Computed values

[PBE+D4+U] GdS(110) [Fm-3m], d_slab = 9.8 Å (remark: not the ground state): magnetic moment = 3.69 μ_B/atom
[MACE-MPA-0 (machine-learned potential)] ordered In1.5Al0.5O3 [Cm]: G_VRH = 44.51 GPa, E_Hill = 117.6 GPa, largest normal-mode wavenumber at the simulation cell's Brillouin-zone center = 668.6 1/cm, Poisson's ratio (Voigt–Reuss–Hill average) = 0.321, polycrystalline longitudinal sound velocity = 5.390 km s⁻¹, transverse wave speed cT in a polycrystalline solid = 2.766 km s⁻¹
[r2SCAN] HfSnSe2Te2 [P2/m]: average DOS within approximately ±0.2 eV of the Fermi level = 0.353 states/eV per atom
[PBEsol] Mg2ZnO3(10-10) [P-3m1], d_slab = 7.8 Å (remark: doubtful: the gap is so narrow that the bands may be crossed or inverted): computed bandgap energy = 0.11 eV
[WC] Sr3Si6N2O12 [P-3]: mh* (harmonic average over directions) = 2.056 m₀
[r2SCAN+D3(BJ)] ordered GaSe0.25S0.75 [Cm], isolated sheet, 1 monolayer: cleavage energy = 0.27 J/m^2
[PBEsol] Pb3Se2Te [Immm]: cell volume per atom = 30.1 Å3/atom
[PET-OMat-S (machine-learned potential)] ScAl2N3 [P3m1], neutral N_Al (site 2 of 2), 24-atom cell, μi = μi(pure element): formation energy E_f = 8.56 eV
[PBEsol] CoNiGeSi [Pmc21], (010) surface, 17.5 Å film: average DOS within approximately ±0.2 eV of the Fermi level = 0.358 states/eV per atom
[WC] SiC [Imm2], neutral V_Si, -3% biaxial strain in the (110) plane, 32-atom supercell: largest on-site spin moment = 0.410 μB
[PBEsol] PdNiSi2 [P4mm], (110) surface, 6.8 Å film: mean NN distance = 2.355 angstrom, film thickness measured between the outermost atomic centers = 4.679 angstrom, min. internuclear distance = 2.301 angstrom
[LDA] ordered Si2.25Ge0.75N4 [P1], neutral Ge_Si (site 4 of 9), 28-atom cell, μi = μi(pure element) (remark: doubtful: it includes the strain energy of another functional's geometry): formation energy E_f = 2.80 eV
[PET-MAD-S 1.6 (machine-learned potential)] Cu2Al3 [P-3m1]: cell volume per atom = 14.6 Å3/atom
[PBEsol] SrAgNiAs2(100) [I-4m2], d_slab = 6.4 Å: mean NN distance = 2.581 angstrom, film thickness measured between the outermost atomic centers = 4.799 angstrom, min. internuclear distance = 2.362 angstrom
[vdW-DF] PbGe5 [P21]: enthalpy of formation = 0.20 eV per atom
[PBEsol] SrMn2As2 [P-3m1], Al_As, site fraction 1/12 (remark: not the ground state): substitution energy E_sub = 2.44 eV